Calculated properties

ωB97X-D3(BJ) predicts that the metathesis reaction WH(O)Cl$_3$ + BH$_3$ → WH$_2$(O)Cl$_2$ + BH$_2$Cl in the gas phase has a bond length r(W–Cl) (reactant 1, reacting bond) of 2.27 Å, a W–Cl Mayer bond order in the first reactant (reacting bond) of 1.13, a q$_{Hirshfeld}$(W) in the first reactant of 0.64 e, a length of the boron–hydrogen bond that reacts in the second reactant of 1.20 Å, a second-reactant Mayer bond order for the B–H bond that undergoes reaction of 0.98 and a Hirshfeld atomic charge q(B) in the second reactant of 0.18 e.
HSE gives F on N's site in a stack of monoclinic HfO2(010) between TiN(001) electrodes with 7.5 more O per nm² (in the electrode's outer plane at interface 1, at a site bonded to 5 Ti, 9.4×10¹³ per cm²) (remark: one site in one model; includes a wider rearrangement of the stack; only its sign was checked against measurements) a Δφ$_{bn}$ (positive if EWF rises) of 0.06 eV.
RPBE gives a single Ag adatom on Cu(100) under 3% of biaxial tension (remark: not checked against measurements) an adatom migration barrier for hopping in the most favourable direction of 0.373 eV and an E$_{exch}$, barrier for swapping with a top-layer atom of 0.719 eV.
r²SCAN gives MgZnO$_2$ (space group 26, Pmc2₁) with an Zr concentration of 6.6×10²⁰ cm⁻³ on Mg sites (3.12% of them) (ordered alloy, periodic array of neutral dopants, at the undoped r2SCAN lattice, site symmetry m) (remark: not checked against measurements) an interatomic distance from Zr averaged over its first nearest neighbors (1NN) of 1.986 Å, a d$_{min}$(Zr–NN) of 1.981 Å, a maximum nearest-neighbour distance of Zr of 1.993 Å, a distance of Zr from the ideal lattice position of 0.12 Å and an average bond length of the replaced host atom before doping of 1.964 Å.
HSE gives a complex of substitutional nitrogen on the oxygen site and substitutional yttrium on the hafnium site in HZO in Pc, no. 7 (polar orthorhombic phase, Hf and Zr in alternate (001) planes, charge +3, spin 1/2, on the O site with 2 Hf and 1 Zr at a mean 2.11 Å, about C1 symmetry, nucleus: O with 1 N at 1.33 Å, 2 Zr at 2.24 to 2.27 Å and 1 Hf at 2.70 Å, 1.33 Å from the atom with the most spin) a p-projected spin magnetization within the atom's PAW sphere of 0.168 electrons.
a mean-field microkinetic model on optB88-vdW//rev-vdW-DF2 (worse than guessing on published processes) gives the Rh(Me-amd)(CO)$_2$/N$_2$O process for thermal Rh ALD on Rh(111) (doses: 10 Pa for 2 s then 100 Pa for 10 s, with 5 s purges, Me-amd: N,N'-dimethylacetamidinate) (remark: this model missed its lab check; the model has no sink for the precursor's carbon, so any that stays limits growth; near this end, the cycles swing, perhaps falsely, and their mean is taken) a T$_{low}$ of the atomic layer deposition window, scanned from 50 to 400 °C of 275 °C.
r2SCAN+rVV10 predicts that a regular As-As bond near the interface of Al2O3 on As-terminated In0.5Ga0.5As(001) (1.2 Å into the In0.5Ga0.5As from interface 1, the upper As-terminated (001) face of In0.5Ga0.5As against Al2O3, total charge 0, reaction: among the atoms of As-As + NH3, a step that breaks As-Al, O-Al and N-H and forms As-H) (remark: one path at one site in one model; the reactants have a lower arrangement; not checked against measurements) has an initial-state energy, E$_{IS}$, with the lone neutral site and NH$_3$ in the gas phase as the energy zero of -0.43 eV.
optB88-vdW//rev-vdW-DF2 predicts that CuCl* → Cu* + Cl* on θ-CuAl$_2$(001) terminated by Al, C$_2$H$_5$-precovered at 6.2 per nm² (lateral cell area: 1.46 nm²) (remark: the same calculation in rev-vdW-DF2 missed its lab check on clean surfaces' barriers; the layer has a lower arrangement that the search missed; the surface itself rearranges; any barrier to entering the layer is left out) has a transition-state level on the energy profile, with the gas-phase reactant as zero of -1.97 eV.
r2SCAN molecular dynamics predicts that one impact of a neutral 5 eV O atom on reconstructed variant of F-bearing amorphous SiO$_2$ (incidence normal to the surface, impact site 0.1 Å from the uppermost Si atom, passing 0.89 Å from F sitting 0.8 Å above the top and 0.10 Å from Si sitting 0.4 Å below the top, target at 0 K, depths relative to the host's topmost atom, positive down) (remark: one trajectory, not a mean; a learned potential made the glass) has a projectile depth position (t = 66.5 fs) of -0.82 Å, a projectile depth position (t = 92.8 fs) of -0.48 Å, a projectile depth position (t = 118.5 fs) of -0.41 Å, a projectile depth position (t = 156.3 fs) of -0.60 Å and a projectile depth position (t = 198.7 fs) of -0.23 Å.
rev-vdW-DF2 gives a parallel bilayer of CdI2-type ZnCl2 on PtS2 sliding from AbC AbC to AbC BcA stacking (sites lettered from the bottom, anions in capitals, strained to a common lattice) (remark: not checked against measurements) a lattice parameter of 3.548 Å, a change in the potential step ΔV = V(vacuum above) − V(vacuum below) of -68.5 mV, a switchable 2D polarization (half the absolute change in out-of-plane dipole moment per unit area) of 0.303 pC/m and a theoretical interlayer shear strength, sliding out of AbC AbC stacking of 308 MPa.
binary-encounter-Bethe (BEB) theory on G0W0 levels//ωB97X-D3(BJ) gives gaseous MnI(CO)2 (name: dicarbonyliodomanganese) (remark: not checked against measurements) a 8 eV total electron ionisation (EI) cross-section of 0.0635 Å², a 10 eV total electron ionisation (EI) cross-section of 0.704 Å², a 12 eV total electron ionisation (EI) cross-section of 2.07 Å², a 15 eV total electron ionisation (EI) cross-section of 3.97 Å², a 20 eV total electron ionisation (EI) cross-section of 6.81 Å² and a 30 eV total electron ionisation (EI) cross-section of 11.2 Å².
HISS gives substitutional technetium on the indium site in indium(III) phosphide (total magnetic moment 1 μB for q = +1 and 0 μB for q = 0) (remark: such values missed their lab check) a luminescence band width at 0 K for capture of an electron by the defect with charge +1 of 0.13 eV and a free-to-bound emission linewidth at 0 K (hole capture in charge state 0) of 0.12 eV.
r²SCAN gives an O atom (neighbours Ga at 1.88 Å (which has 5 O), Ga at 1.90 Å (5 O), Ga at 1.97 Å (4 O); 2.43 Å from the defect) at interstitial H (charge -1; as H on metal; nearest metals Ga at 1.6 Å, Ga at 1.7 Å, Ga at 2.7 Å, Ga at 3.1 Å and Ga at 3.1 Å) in amorphous ternary oxide containing indium and gallium in a mole ratio of 1 to 5 (remark: not checked against measurements; a learned potential made the glass; usually not the lowest form at this charge; without the cell's charged background, about 0.2 eV higher per unit of positive charge; with the core hole its sign may differ) an O 1s BE shift (initial state only) vs. mean O BE of the defect-free film of 0.01 eV and an initial-state O 1s core-level binding energy shift relative to the same atom in the defect-free structure of -0.51 eV.
rev-vdW-DF2 gives the surface reaction Si$_2$H$_6$(ads) → SiH$_3$SiH$_2$(ads) + H(ads) on Ni/Si-terminated NiSi(111) initially covered with CO at 8.6 per nm² (lateral cell area: 1.16 nm²) (remark: this method missed its lab check on clean surfaces' barriers; the surface itself rearranges; the layer rearranges into a higher form than its reference, and a lower one may exist) an activation energy from the adsorbed reactant of 1.19 eV, a reverse barrier height, E$_b$,rev, from products at infinite separation on the surface of 1.10 eV and a transition-state level on the energy profile, with the gas-phase reactant as zero of 0.84 eV.
DFT-LDA gives polar orthorhombic (Pca21) ZrO2 with Sr on 3.12% of the cation sites and W on 3.12% of the cation sites (stress-free, one quasi-random Zr30SrWO64 cell, uniform polarization reversal with oxygen crossing the cation planes, through Pbcm) (remark: not checked against measurements) a ferroelectric switching barrier of 126.9 meV per formula unit, an E$_{reversed}$ − E$_{initial}$ (dopants fixed in place) of 0.1 meV per formula unit and a P$_s$ along c (ΔP/2) of 66.5 μC cm⁻².
r2SCAN+rVV10 gives a single Mn adatom on Al(110) (remark: this method missed its lab check on barriers; the adatom is metastable, as it's lower once it enters or rearranges the surface) an adatom migration barrier for hopping in the most favourable direction of 0.559 eV, a second-lowest directional hopping barrier for surface diffusion of 1.226 eV and an E$_{exch}$, barrier for swapping with a top-layer atom of 0.433 eV.